monoclinic Pb8S2SeTe5 [#10] by GGA-PBEsol => enthalpy of mixing ΔH_mix from the R-3m end members Pb4SSe3 and Pb4STe3 3.906 meV/atom